Calculations on a nanosheet of monoclinic Hf₂VS₄Se₂ (space group C2/m) (2-layer slab) with optB86b-vdW yield a WF of 5.92 eV.

With HISS, we obtain for rhombohedral Cu₄Al₃(11-20) surface (space group R3m) (5.4-Å-thick slab) a WF of 4.22 eV.

With r2SCAN+SOC, we obtain for tetragonal ScZrS(100) surface (space group P4/nmm) (5.4-Å-thick slab) a WF of 3.33 eV.

With DFT (PBEsol), we obtain for the (11-20) surface of Sr2NiCu3Si2 (space group P3m1) (8.1 Å film) a WF of 3.52 eV.

Calculations on the (110) surface of Ta3Cr (space group P4/mmm) (4.5 Å film) with r2SCAN meta-GGA yield a WF of 4.59 eV.

Calculations on tetragonal ordered Hf₀.₈Ti₀.₂N(100) surface (space group I4/m) (3.5-Å-thick slab) with MS1 yield a WF of 2.59 eV.

With rev-vdW-DF2, we obtain for the (010) surface of Al2B3As3Sb2 (space group Imm2) (7.5 Å film) (remark: doubtful: the cells may differ in a second way, such as a distortion that only some of them made, so their differences needn't come from the stated change) a WF of 4.48 eV.

Calculations on orthorhombic Mg₆Pd₅Sn(001) surface (space group Immm) (13.3-Å-thick slab) with HSE06 hybrid DFT yield a WF of 4.02 eV.

Calculations on a (110) film of TiNb (about 10 Å thick) with HSE06 hybrid DFT yield a WF of 4.93 eV.

Calculations on the (11-20) surface of Co4NiCu (space group P3m1) (7.4 Å film) with r2SCAN meta-GGA yield a WF of 4.38 eV.

Calculations on a (10-10) slab of Mg₃Y₂Au₄ (roughly 8 angstroms thick, using the ordered phase's crystallographic axes, outermost gold atoms replaced by copper) with r2SCAN meta-GGA yield a WF of 3.35 eV.

Calculations on the (001) surface of NbNi3 (space group Pmmn) (9.0 Å film) with DFT (PBEsol) yield a WF of 4.31 eV.

With r2SCAN meta-GGA, we obtain for monoclinic Mg₃Hf₂TaN₆(100) surface (space group C2/m) (13.3-Å-thick slab) a WF of 2.13 eV.

With r2SCAN meta-GGA, we obtain for tetragonal Sc₂TiAs₃(110) surface (space group I4/mmm) (8.0-Å-thick slab) a WF of 3.91 eV.

Calculations on trigonal Zr₃VIn₂C₂(11-20) surface (space group P3m1) (8.1-Å-thick slab) with r2SCAN meta-GGA yield a WF of 3.24 eV.

With HISS, we obtain for orthorhombic NbPdSi(110) surface (space group Pnma) (4.9-Å-thick slab) a WF of 4.54 eV.

Calculations on monoclinic Pd₃Au₄Cu(010) surface (space group C2/m) (8.0-Å-thick slab) with DFT (PBEsol) yield a WF of 5.35 eV.

Calculations on tetragonal HfNi₂Si₂(100) surface (space group P4/nmm) (7.4-Å-thick slab) with vdW-DF2 yield a WF of 4.67 eV.

Calculations on a nanosheet of rhombohedral Zr₃TaS₈ (space group R-3m) (3-layer slab) with BEEF-vdW yield a WF of 5.57 eV.

With DFT (PBEsol), we obtain for the (11-20) surface of SrCu2Sn (space group R-3m) (8.9 Å film) a WF of 3.75 eV.

With DFT (PBEsol), we obtain for rhombohedral Y₂Pd₆B(10-11) surface (space group R-3m) (9.7-Å-thick slab) a WF of 4.52 eV.

With DFT (PBEsol), we obtain for a (100) film of Ba3Sr2Pt (about 9 Å thick (on the ordered crystal's own axes), with Rb for the outermost Ba) a WF of 2.30 eV.

With DFT (PBEsol), we obtain for tetragonal Rh₈Ni(110) surface (space group I4/mmm) (22.5-Å-thick slab) a WF of 5.24 eV.

Calculations on the (11-20) surface of Ti4AuGaC2 (space group P-6m2) (7.6 Å film) with DFT (PBEsol) yield a WF of 3.48 eV.